K substituting for Ta in amorphous Ta50Si20N30 (avg. over sites) was studied in r2SCAN (remark: a learned potential made the glass), where its K Bader charge equals 0.58 e, its QTAIM atomic volume of K equals 13.6 Å^3, its magnetic moment per K atom equals 0 μB and its nearest-neighbour distance from K equals 2.43 Å.
A substitutional potassium dopant (K_Os) in osmium (space group P6_3/mmc, No. 194) was studied in r2SCAN, where its net Bader charge of potassium equals 0.49 e, its μ(K) equals 0 μB, its relaxation volume ΔV_rel equals 7.8 Å^3 and its minimum K-Os distance equals 2.78 Å.
K on Al's site in Mo3Al (space group Pm-3n) was studied in r2SCAN, where its net Bader charge of potassium equals 0.37 e, its μ(K) equals 0 μB, its relaxation volume ΔV_rel equals 9.2 Å^3 and its minimum K-Mo distance equals 2.85 Å.
Within r2SCAN, K migration by the vacancy mechanism in W (space group Pm-3n) (on W's site, paired with a vacancy of W) is found to have a q_Bader(K) at the transition state of 0.44 e, a K magnetic moment at the saddle point of 0 μB, a V_rel (saddle point) of 1.7 Å^3 and a minimum K-W distance at the transition state of 2.48 Å.
Within r2SCAN, interstitial K in amorphous ZrB2 (relaxed from the largest voids, site-averaged) (remark: a learned potential made the glass) is found to have a K Bader charge at the local minimum of 0.51 e, a Bader atomic volume of K in the relaxed resting position of 13.9 Å^3, a magnetic moment of K at rest (not at a saddle point) of 0 μB and a nearest-neighbor distance of K in the relaxed structure of 2.59 Å.